DFT results

compound  symmetry  method  result
Al3Cu6PdLa2  P2/m, #10  r2SCAN  calculated band gap 0.00 eV
MgCd4O5  I4/m  r²SCAN shifted to the HSE06 gap  refractive index perpendicular to the c axis at 589 nm 2.27; refractive index along the c axis at 589 nm 2.29
VBa2Si2O8  P4bm, #100  r²SCAN+U shifted to the HSE06 gap  refractive index perpendicular to the c axis at 589 nm 1.73; refractive index along the c axis at 589 nm 1.80
In5Ni2Ca3  P4/mbm, #127  r2SCAN  real part ε_1 of the complex permittivity for 633 nm light -6.5; imaginary part of the dielectric constant at a wavelength of 633 nm 19